Computed values

Task: estimate the DFT (r2SCAN) result for an O atom (bonded to 1 In and 3 Zn; 3.21 Å from the defect) at an O vacancy holding one H (charge +1; as H on metal; the missing O was bonded to 2 In and 2 Zn; nearest metals Zn at 2.0 Å, In at 2.1 Å, In at 2.4 Å, Zn at 2.5 Å and Zn at 3.5 Å) in amorphous mixed oxide of indium, gallium and zinc in the atomic proportions 2:1:3 (remark: such values missed their lab check; a learned potential made the glass).
Answer: ¹⁷O QCC (C_Q) 1.86 MHz and EFG asymmetry parameter η 0.76

Q: What does DFT (r2SCAN) give for Hf at the Σ7 (321)/[1̄11] symmetric tilt GB in bcc Mo (Mo substitutional site, 0.8 Å off the boundary plane, 1 solute/0.93 nm²) (remark: this method missed its lab check)?
A: The solute binding energy relative to a substitutional site in bulk Mo, negative if bound is -0.09 eV.

Q: What does HSE06 ΔSCF on r2SCAN+rVV10 geometries give for an O atom (in C4H11HfO3; bonded to C and Hf; one of 2 alike) of the adsorbed product of the step O-Hf(OEt)3* + H2O → O-Hf(OH)(OEt)2* + EtOH (earlier: Hf(OEt)4 monomer binds at O-H and loses OEt as EtOH) on α-cristobalite SiO₂(101) surface with 4.9 single silanol groups per nm² (surface concentration Γ = 0.61 nm⁻²) (remark: not checked against measurements; the product may have lower forms)?
A: The core-level O 1s binding-energy shift (relative to O bonded to C and Hf in gaseous Hf(OEt)4, a mean over 4 such atoms) is 0.38 eV.

Q: What does RPBE ΔSCF on r2SCAN+rVV10 geometries give for a surface Rh atom (bonded to 9 Rh, and to W of the adsorbate; 0.1 Å above the adsorbate-free surface's top heavy atom) beside the adsorbed product of the step WCl5 → WCl4* + Cl* on uncovered (111) face of rhodium (surface concentration Γ = 1.01 nm⁻²) (remark: its lab check passed, but had no case like this; the product may have lower forms)?
A: The Rh 3d5/2 core-level binding energy relative to E_F (calibrated against one experimental peak) is 307.54 eV and the Rh 3d5/2 core-level shift with respect to the substrate line is 0.32 eV.

Task: estimate the optB88-vdW//rev-vdW-DF2 result for Ir(C2H4) adsorbed on Al/Ir-terminated IrAl(110) precovered with 5.9 AlCl per nm² (1.02 nm² cell) (remark: the same calculation in rev-vdW-DF2 missed its lab check on clean surfaces).
Answer: ΔE_f (vs. Ir(s), CH₄(g), H₂(g)) 0.42 eV and change in adsorbate binding energy from the clean surface (positive = weakened, negative = strengthened) -1.78 eV

Q: What does optB88-vdW//rev-vdW-DF2 give for the reaction TiCp2* → Ti(cyclo[CCHCHCHCH])(Cp)* + H* on Si/Ti-terminated Ti5Si3(0001) (remark: this method puts whole depositions too far uphill; the program warned about an electronic state; an adsorbate's ring lies on the surface, and has nearly left its metal)?
A: The ΔE_r (each adsorbed species calculated separately) is -1.13 eV.

Task: estimate the RPBE on rescaled r2SCAN geometries result for one additional C atom incorporated in an amorphous Mo₂C matrix (not ZPE-corrected, mean across cells) (remark: not checked against measurements; a most stable site has a host atom moved to another place, and a lower one may have been missed; exchange with the host's own atoms wasn't searched, and may be easier; for H in metallic glasses such barriers are mostly above the measured ones; a learned potential made the glass).
Answer: activation energy for diffusion Q_d 2.51 eV

Q: What does transition-state theory on r2SCAN+rVV10 give for one H2O molecule in borosilicate glass with a 4:15 molar ratio of boron to silicon (model composition Si₃₀B₈O₇₂) (at one cell's bottleneck, in a ring of 8 Si, 2 B and 10 O atoms, centred 2.21 Å from the nearest atom of the undisturbed glass, closest contact H to O 1.86 Å) (remark: not checked against measurements; the glass is a bond-switching model; may hold only below about 10^5 Pa; a lower path may be missing; uncertain by an order of magnitude or more; a real film may be far more permeable)?
A: The base-10 logarithm of the gas permeability of that cell in mol/(m·s·Pa) at 25 °C in the dilute limit is -23.9.

Task: estimate the r2SCAN on HSE06 geometries result for the tantalum–magnesium complex (TaZr–MgZr) in m-O₂Zr (charge -2, spin 1/2, about C1 symmetry, nucleus: O with 1 Zr at 1.98 Å, 1 Ta at 2.00 Å and 1 Mg at 2.16 Å, 2.0 Å from the atom with the most spin).
Answer: nuclear quadrupole coupling constant of ¹⁷O -1.48 MHz and net spin within the atom's Voronoi cell 0.030 electrons

Q: What does DFT (r2SCAN) give for an H on metal at interstitial H (charge -1) in amorphous mixed oxide of indium, gallium and zinc in the atomic proportions 5:1:6 (remark: such values missed their lab check, which had only other elements; a learned potential made the glass; some sites include a lasting rearrangement of the glass; most sites probably have a lower form)?
A: The unsigned quadrupolar coupling C_Q of the ²H nucleus, average of 28 sites is 0.051 MHz, the smallest absolute ²H quadrupole coupling constant C_Q among 28 sites is 0.014 MHz, the ²H quadrupole coupling e²qQ/h (C_Q), largest magnitude among 28 sites is 0.074 MHz, the 1σ dispersion in the magnitude of C_Q (e²qQ/h) for ²H over 28 sites is 0.014 MHz, the mean magnitude of the nuclear quadrupole coupling constant C_Q of ²H over the 3 sites bonded to 2 In is 0.064 MHz and the mean abs(C_Q) of ²H over 8 sites coordinated by 1 In and 1 Zn is 0.053 MHz.

Task: estimate the ωB97M-V//r2SCAN+rVV10 result for PH₃ on β-Si₃N₄(0001) (6.0 Cl/nm², 6.0 NH/nm²) (non-dissociative adsorption, θ = 0.67 nm⁻²) (remark: not checked against measurements).
Answer: adsorbate binding energy E_b (more negative = stronger binding) -0.18 eV

Task: estimate the r2SCAN+rVV10 result for the reaction CH4(g) + H* → CH3* + H2(g) (exchange with a surface group; the two bonds swap partners) at a surface Si atom on H-covered 3C-SiC(001) 2×1 surface (1.52 nm² surface cell) (remark: not checked against measurements).
Answer: barrier height referenced to the adsorbed state 3.27 eV, transition-state energy relative to the separated reactants 3.16 eV, E_b,rev referenced to the adsorbed products 2.86 eV and effective energy barrier including the desorption step (largest climb from any state to any later state) 3.27 eV

Task: estimate the hybrid DFT (HSE06) result for the silicon–silicon complex (SiAs–SiAs) in AsGa (charge -1, spin 1/2, about C2v symmetry, nucleus: As with 4 Ga at 2.45 to 2.46 Å, 4.01 Å from the atom with the most spin, mean of 2 alike) (remark: probably depends on the cell's size; rough, as it's sensitive to the k-mesh; the isotropic part lacks core polarization; in a test radical the isotropic part was over 25% off the all-electron value).
Answer: A_iso(⁷⁵As) -10.6 MHz and b(⁷⁵As) (anisotropic hf term, A∥ = a + 2b) 6.57 MHz

Task: estimate the DFT (r2SCAN) result for an O dangling bond (backed by one Si) with added H near the interface of SiO2 on Si(001) under 1.5% biaxial compression (z = 5.4 Å into amorphous SiO₂, with z = 0 at interface 1) (remark: one site in one model; a nearby site is lower; a lower state of another sort isn't counted; a lower structure may be missing; the same calculation in HSE06 missed its lab check).
Answer: hydrogen binding energy relative to the interstitial 5.6 Å inside amorphous SiO₂, with the Fermi level at the silicon valence band maximum (positive if bound) 3.53 eV, hydrogen binding energy relative to the interstitial 5.6 Å inside amorphous SiO₂, with the Fermi level at the middle of the Si band gap (positive if bound) 3.53 eV and binding energy of H relative to an interstitial H 5.6 Å into the amorphous SiO₂, E_F at the conduction-band minimum of Si (positive = bound) 3.53 eV

Q: What does RPBE//r2SCAN+rVV10 give for the reaction Ni(CO)3* → Ni(CO)3(g) at the added Ni atom (originally bonded to 3 Ni) on Ni(111) with an adatom (1.30 nm² surface cell) (remark: not checked against measurements; a ligand lies nearer to the terrace than to the adatom; a state may be metastable)?
A: The ΔE_des of the etch product is 1.01 eV.

Q: What does PBEsol on HSE06 geometries give for the phosphorus–hafnium complex (PGe–HfGe) in α-quartz GeO₂ (charge 0, spin 1/2, about C1 symmetry, nucleus: O with 2 Ge at 1.73 to 1.79 Å, 1.79 Å from the atom with the most spin, the lower in isotropic coupling's size of 2 such) (remark: this charge is never the stable one)?
A: The isotropic ¹⁷O hyperfine constant A_iso is -43.9 MHz, the electron–nuclear dipolar coupling constant T for ¹⁷O (A∥ = A_iso + 2T) is -19.3 MHz, the nuclear quadrupole coupling constant of ¹⁷O is -6.39 MHz and the net spin within the atom's Voronoi cell is 0.118 electrons.

Task: estimate the DD-r2SCAN result for P on Ge's site next to a vacancy of Si in zinc-blende SiGe [F-43m] (an ordered alloy, net spin 1 μB at charge 0 and 2 μB at charge -1) (remark: the spin is unsure; such values missed their lab check).
Answer: PL FWHM (0 K, electron capture, initial charge 0) 0.09 eV and emission FWHM at 0 K for hole capture in charge state -1 0.07 eV

Task: estimate the DFT (r2SCAN) result for a tantalum-for-gallium substitution (TaGa) in GaP (μ_tot(q = +1) = 1 μB, μ_tot(q = 0) = 2 μB) (remark: such barriers missed their lab check, and real ones can be far lower).
Answer: Marcus barrier for hole capture in charge state 0 0.49 eV

Task: estimate the hybrid DFT (HSE06) result for the sulfur–germanium complex (SC–GeC) in cubic diamond (C) (charge -1, spin 1/2, about Cs symmetry, nucleus: C with 3 C at 1.50 Å and 1 S at 1.97 Å, with the most spin).
Answer: ¹³C isotropic hyperfine parameter a_iso 205 MHz, ¹³C anisotropic hyperfine parameter b (A∥ = a + 2b) 37.9 MHz, net spin within the atom's Voronoi cell 0.327 electrons, net s-electron spin within the atom's projector augmented-wave sphere 0.033 electrons and p-projected spin magnetization within the atom's PAW sphere 0.207 electrons

Task: estimate the HSE06 ΔSCF on r2SCAN geometries result for a Zn atom (with a share of the trapped electrons; neighbours O at 1.99, 2.01 and 2.11 Å; nearest metal Zn at 2.53 Å; 1.3 Å from the defect) at an O vacancy (charge 0; the missing O was bonded to 1 Ga and 2 Zn; nearest metals Zn at 1.3 Å, Ga at 1.6 Å, Zn at 1.7 Å, Zn at 3.4 Å and Ga at 3.5 Å) in amorphous Ga-Zn oxide (Ga:Zn = 1:2) (remark: not checked against measurements; a learned potential made the glass).
Answer: core-electron binding energy shift ΔCEBE of Zn 2p from the Zn mean in the defect-free film 0.11 eV

Task: estimate the DD-PBE0 on HSE06 geometries result for Sb on Ga's site in β-Ga2O3 [C2/m] (charge +1, spin 1/2, on the Ga site with 6 O at a mean 2.00 Å, about Cs symmetry, nucleus: O with 3 Ga at 1.89 to 2.15 Å and 1 Sb at 2.09 Å, 2.09 Å from the atom with the most spin) (remark: this charge is never the stable one; the sign means little, as η is near 1).
Answer: nuclear quadrupole coupling constant of ¹⁷O 2.16 MHz

Q: What does rev-vdW-DF2 give for adsorbed Ti(CH₂)(CH₃) on Si–Ti-terminated C54-TiSi₂(131) (lattice constants ordered a < b < c)?
A: The shortest Ti–Si bond length between adsorbate and surface is 2.54 Å, the shortest bond between an Ti atom of the adsorbate and an Ti atom of the surface is 2.90 Å, the shortest C–Ti bond length between adsorbate and surface is 2.11 Å, the max. Ti-C bond length (adsorbate) is 2.21 Å and the max. C-H bond length (adsorbate) is 1.12 Å.

Q: What does HISS give for the oxygen monovacancy in the near-interface region of nitrogen-incorporated SiO₂ on the 4H-SiC polar faces (in a-SiO₂ at a distance of 2.0 Å from interface 1, where the 4H-SiC (0001) Si face meets nitrided SiO₂, position coordinated to 2 Si) (remark: one site in one model; the carrier is trapped on other atoms nearby; its rebonding leaves an atom further out short of a bond; the same calculation in HSE06 missed its lab check)?
A: The +2/+1 trap level above the valence band edge of 4H-SiC is 1.60 eV and the +1/0 trap level above the valence band edge of 4H-SiC is 2.65 eV.

Task: estimate the ωB97M-V/SMD//B3LYP-D4 result for the fourth transition state in the aqueous cleavage of the Si-Si bond of SiF3-Si(SiH3)(GeH3)2 (a cluster model of SiGe) by OH⁻ (3 further explicit waters, etchant at 1 mol/L, associative path; at this point: H transfer).
Answer: IAO net charge q(Si) of the central atom 2.05 e and IAO partial charge of the leaving silicon atom -0.30 e

Q: What does HSE06-D3//r2SCAN+rVV10 give for Si₂H₆ adsorbed at the bare (001) face of monoclinic HfO₂ (non-dissociative adsorption, θ = 0.95 nm⁻²) (remark: not checked against measurements; the surface is metastable, as it has a lower form; at best metastable, as a reacted form is lower in r2SCAN+rVV10; a bond of the surface opens)?
A: The adsorbate binding energy E_b (more negative = stronger binding) is -1.91 eV.

Task: estimate the DFT (PBEsol) result for Cl interface diffusion at the Cu(111) ∥ TaN(0001) CSL interface (WC-type TaN, N termination) (near-coincidence 4:3 cell, rotated through 30°, TaN layer under -0.6% and -0.6% in-plane strain) (remark: the same calculation in r2SCAN missed its lab check; an idealized interface).
Answer: relative stability of substitutional Cl (energy above the lowest-energy Cl state there) 0.00 eV and energy difference between the substitutional Cl–vacancy pair on Cu sites and the most stable state of Cl there 0.00 eV

Q: What does RPBE//rev-vdW-DF2 give for SiBrI₂* → SiBrI* + I* on the Sc/Si-terminated ScSi(010) surface (lattice constants c < a < b) (remark: further bonds break past the saddle)?
A: The barrier height from the adsorbed reactant to the transition state is 0.06 eV.

Q: What does RPBE//rev-vdW-DF2 give for the elementary step SiHCl₃* → SiCl₃* + H* on the Si termination of Mo₃Si(110) at 7.4 nm⁻² Br precoverage (surface cell area 1.35 nm²) (remark: the layer rearranges into a higher form than its reference, and a lower one may exist; DFT didn't follow the whole path; it binds differently on the clean surface; the clean surface's value is doubtful)?
A: The transition-state destabilisation relative to the clean surface, both energies referenced to the gas (positive = less stable) is 2.41 eV.

Q: What does r2SCAN+rVV10//rev-vdW-DF2 give for the surface reaction AlCl₃* → AlCl₂* + Cl* over NiAl(110) (Al/Ni termination) at an acac coverage of 2.4 per nm² (1.64 nm² cell, acac: acetylacetonate) (remark: the same calculation in rev-vdW-DF2 missed its lab check on clean surfaces' barriers; the saddle has no imaginary mode on a rigid slab)?
A: The barrier height from the adsorbed reactant to the transition state is 0.13 eV and the E_a,app (from the gas-phase reactant) is -1.79 eV.

Task: estimate the DLPNO-CCSD(T)/CBS//B3LYP-D4 plus ωB97M-V/SMD solvation result for Si-Si scission by OH⁻(aq) (Si model cluster: Si(SiH₃)F₂-SiH₃) (1 extra explicit H2O, etchant concentration 1 mol/L, stepwise via adduct) (remark: this method missed its lab check; no saddle was found, so a constrained structure stands in for it; in ωB97M-V/SMD it lies below a neighboring minimum, so is no barrier from that side; with so few waters the separated reactants lie too high, so the etchant seems too reactive).
Answer: Gibbs free energy difference ΔG at 25 °C of transition state 1 (Si-O formation accompanied by H transfer) with respect to the sum of the isolated reactants 29.6 kJ/mol

Q: What does LC-ωPBE-D3(BJ)/SMD//B3LYP-D4 give for the aqueous cleavage of the Si-H bond of SiH-H on an edge of a ten-atom cage cut from silicon and capped with H, as on a (100) face (a cluster model of silicon) by F⁻ with NH4⁺ (3 further explicit waters, etchant at 1 mol/L, its parts already together, direct path with no adduct) (remark: this method missed its lab check)?
A: The complexation free energy at 25 °C (reactant complex minus separated reactants) is 24.9 kJ/mol, the Gibbs free energy of activation for Si–F bond formation, Si–H bond cleavage and H transfer at 25 °C relative to the separated reactants is 100.2 kJ/mol and the relative free energy of the product complex (PC) at 25 °C, with the sum of the isolated reactants set to zero is -3.1 kJ/mol.

Task: estimate the r2SCAN on r2SCAN+rVV10 geometries result for a C atom (in C4H10O2Sb; bonded to 3 H and C; one of 2 alike) of the adsorbed product of the step O-H* + Sb(OEt)3 → O-Sb(OEt)2* + EtOH on hydroxylated α-Al2O3(0001), with 15.3 bridging OH per nm² (coverage 0.73 per nm²) (remark: the product may have lower forms; less sure, as electrons probably drifted into a level that the hole pulls down).
Answer: Bader charge of C with the core hole (hole charge included) -1.10 e and Bader electrons gained by the adsorbate upon core-hole creation (overestimates the charge transfer) 0.09